First-principles data

PET-OMAD-S (machine-learned potential) predicts that Ba2PI (R3m) (remark: without LO-TO splitting) has a top zone-centre optical mode of 207 cm^-1. hybrid DFT (HSE06) gives IrLaSiO (P4/nmm, #129) (remark: doubtful) a calculated bandgap energy of 0.4 eV. TPSSh predicts that ordered Ba0.5Sr0.5Zn2O3 (C2/m, #12) has a calculated bandgap energy of 2.4 eV. DFT-LDA gives PtNbS2Se2 (P-3m1, #164) a calculated bandgap energy of 0.0 eV. DFT (r2SCAN) predicts that vacancy-ordered double perovskite Cs2HfBr6 (Fm-3m) (started as Fm-3m) has a lowest q = 0 optical phonon frequency ν_opt (minus sign if imaginary) of 31.54 cm^-1, an average high-frequency dielectric constant of 3.140, an orientationally averaged refractive index in the long-wavelength limit of 1.772 and a ne − no of 0.000. MACE-MPA-0+D3(BJ) (machine-learned potential) gives Cd3Be2STe4 (Imm2, #44) (4 GPa) a mean atomic volume of 25 Å^3/atom. DFT-LDA gives Zn2MgSSeTe (P1, #1) (remark: doubtful: it includes the strain energy of another functional's geometry) a formation enthalpy of -0.8 eV per atom. DFT (PBEsol) gives Mo2Ag2Cu (I4mm) (at 12 GPa) a calculated bandgap energy of 0.0 eV. DFT (r2SCAN) gives ordered InAs0.8Sb0.2 (R3m, #160) (uniaxial strain ∥ [11-20]: -0.75%) an elastic strain energy of 0.275 meV per atom and a uniaxial tensile stress (negative in compression) of -0.472 GPa. PET-OMAD-S (machine-learned potential) gives ordered CdI1.5Cl1.5 (C2, #5) (ε_biax = +2% in the (001) plane) (remark: doubtful: it relaxed to a cell whose proportions differ from the given one's by over 8%) an elastic strain energy of 0.462 meV per atom and a mean in-plane stress σ∥ (positive = tensile) of 0.084 GPa. hybrid DFT (HSE06) predicts that Al2In2NP3 (Pmm2, #25) (+3% [010] uniaxial strain, lateral dimensions fixed) has a calculated minimum vertical band gap of 0.768 eV, an elastic strain energy of 9.447 meV per atom and a uniaxial tensile stress (negative in compression) of 4.936 GPa. hybrid DFT (HSE06) predicts that CrRh2 (Immm) (remark: not the ground state; doubtful) has an electronic DOS in a window of about ±0.2 eV centered on the Fermi energy of 0.777 states/eV per atom, an average Fermi velocity of 4.835 10⁵ m/s, a polycrystalline shear modulus in the Voigt-Reuss-Hill approximation of 128.4 GPa, a Hill-averaged Young's modulus of 335.2 GPa, a polycrystalline Poisson's ratio ν (Hill average) of 0.305 and a polycrystalline longitudinal sound velocity of 6.409 km s⁻¹. DFT (PBEsol) predicts that ZnCsI3 (Cmc21, #36) (1.5 GPa) has a mean atomic volume of 37 Å^3/atom. SCAN predicts that Al3P2As (P-4m2, #115) (3 GPa) has a calculated bandgap energy of 1.7 eV. DFT (PBEsol) predicts that tetragonal SrC2 (-4.5% biaxial strain parallel to (001), zero out-of-plane strain) has an elastic strain energy of 34.93 meV per atom and a mean in-plane stress σ∥ (positive = tensile) of -7.389 GPa. DFT (r2SCAN) predicts that ordered Mg0.2Hg0.6Zn0.2Te (R3m, #160) (+2.4% [11-20] uniaxial strain, lateral dimensions fixed) has a lowest q = 0 optical phonon frequency ν_opt (minus sign if imaginary) of 17.17 cm^-1. mBEEF gives In2Al2As3Bi (Amm2, #38) (remark: doubtful: it includes the strain energy of another functional's geometry) a formation enthalpy of -0.3 eV per atom. DFT (PBEsol) gives stannite CdCu2GeTe4 (1 GPa) a lowest q = 0 optical phonon frequency ν_opt (minus sign if imaginary) of 38.91 cm^-1. TPSS gives ordered Ga0.2Al0.8N (I4/m, #87) an average electron effective mass of 0.46 m_e. rVV10 gives Mo3S3Se2Te (Cm, #8) (ε_biax = +1.5% in the (001) plane) an elastic strain energy of 5.703 meV per atom and a mean in-plane stress σ∥ (positive = tensile) of 2.871 GPa. DFT (r2SCAN) gives K4SeSO6 (P3m1, #156) (ε_biax = -2% in the (0001) plane) a mean atomic volume of 18 Å^3/atom. DFT (r2SCAN) gives VZrSnSe6 (R3) (remark: doubtful: it includes the strain energy of another functional's geometry) a formation enthalpy of -0.8 eV per atom. evGW0@r2SCAN gives ZrSrTeO6 (P312, #149) a calculated bandgap energy of 5.5 eV. hybrid DFT (HSE06) predicts that Ba2NiZn (R3m) (remark: without LO-TO splitting) has a top zone-centre optical mode of 139 cm^-1.